Computed values

At the r²SCAN level, a (11-20)-oriented Al6CuNiCo2 surface [No. 156] (slab: large) shows a r2SCAN-calculated adsorption energy E_ads for CH3 of 0.18 eV.